First-principles data

tetragonal Gd2YH4 (gadolinium yttrium hydride) (I4/mmm, tetragonal)
functional: r2SCAN
E_form: -0.6 eV atom⁻¹

rhombohedral La2Ru3Rh intermetallic (R-3m, rhombohedral)
functional: PBEsol
net spin moment: 0.0 μ_B/atom

Heusler CrFe2Si
functional: PBE
ρ: 7.29 g/cm^3
energy relative to competing phases: 64 meV/atom
cohesive energy: 4.89 eV atom⁻¹
Fermi-level density of states: 0.87 per eV per atom

orthorhombic UO2(OH)2·H2O (Pnc2, orthorhombic)
functional: r²SCAN+rVV10
ρ: 4.74 g/cm^3
energy relative to competing phases: 28 meV/atom
cohesive energy: 4.87 eV atom⁻¹
experimental value: UO3(H2O)2 (schoepite, Pbca): density = 4.83 g/cm³ (X-ray density from cell)

orthorhombic LiTaN2 (lithium tantalum nitride) (Pnma, orthorhombic)
functional: r2SCAN
ρ: 8.91 g/cm^3
energy relative to competing phases: -92 meV/atom
cohesive energy: 6.05 eV atom⁻¹

orthorhombic Mg5Mn2O8 (magnesium manganese oxide) (Immm, orthorhombic)
functional: PBE+U
maximum local magnetic moment: 4.21 μB
magnetic polarization J: 0.00 T
energy of the lowest non-ferromagnetic order relative to the ferromagnetic state: -4 meV per magnetic atom

tetragonal V2RbOTe2 (P4/mmm, tetragonal)
functional: r²SCAN+rVV10
B_0: 50 GPa

KCo2Se2 (I4/mmm)
functional: r2SCAN
ρ: 5.01 g/cm^3
cohesive energy: 3.68 eV atom⁻¹

rhombohedral MgPb2As2 (magnesium lead arsenide) (R-3m, rhombohedral)
functional: r²SCAN+rVV10
V/N: 26 Å^3/atom

orthorhombic Ba4Mn3O9 (barium manganese oxide) (Imm2, orthorhombic)
functional: r²SCAN+U
ρ: 5.99 g/cm^3
energy relative to competing phases: 21 meV/atom

orthorhombic Ba2Rh2Ir2B (barium rhodium iridium boride) (Imm2, orthorhombic)
functional: r2SCAN
E_form: -0.3 eV atom⁻¹

orthorhombic NaCdVO4 (sodium cadmium vanadium oxide) (Cmcm, orthorhombic)
functional: r2SCAN
ρ: 4.44 g/cm^3
energy relative to competing phases: -47 meV/atom
cohesive energy: 4.80 eV atom⁻¹

tetragonal TiVCrB2 (titanium vanadium chromium boride) (P42/mnm, tetragonal)
functional: r2SCAN
rigidity modulus: 204 GPa
Young modulus: 484 GPa

hexagonal magnesium polonide (P63mc, hexagonal)
functional: an optimally tuned hybrid (PBE-based, with a spin-orbit correction)
offset of the lowest direct gap above the band gap, calculated with the optimally tuned hybrid: 0.00 eV

Y2SbAs (R-3m)
functional: r²SCAN+rVV10
theoretical energy band gap: 0.0 eV

orthorhombic LuCrB4 (lutetium chromium boride) (Cmmm, orthorhombic), no spin
functional: r2SCAN
ρ: 8.04 g/cm^3
cohesive energy: 6.12 eV atom⁻¹
Fermi-level density of states: 0.06 per eV per atom

monoclinic Sr2MgB2O6 (C2/m, monoclinic)
functional: PBE
ρ: 4.10 g/cm^3
energy relative to competing phases: -9 meV/atom
cohesive energy: 6.07 eV atom⁻¹

tetragonal PdBe2 intermetallic (I4/mmm, tetragonal), no spin
functional: r2SCAN
B_0: 161 GPa

fluorite-type cobalt difluoride
functional: HSE06
theoretical energy band gap: 5.7 eV

monoclinic LiHB2O4 (Pc, monoclinic)
functional: PBE
ρ: 2.63 g/cm^3
energy relative to competing phases: 79 meV/atom
cohesive energy: 5.70 eV atom⁻¹

cubic Li2AgSn intermetallic (F-43m, cubic)
functional: PBE
ρ: 5.58 g/cm^3
energy relative to competing phases: -53 meV/atom
cohesive energy: 2.60 eV atom⁻¹
Fermi-level density of states: 0.27 per eV per atom

monoclinic lithium tetrahydroxyborate (P2, monoclinic)
functional: r²SCAN+rVV10
theoretical E_g^dir: 6.37 eV

tetragonal cadmium metatantalate (P42/mnm, tetragonal)
functional: HSE06
theoretical energy band gap: 4.3 eV

monoclinic Ti2NbMo2Sb4 (titanium niobium molybdenum antimonide) (Cm, monoclinic), no spin
functional: r2SCAN
V/N: 21 Å^3/atom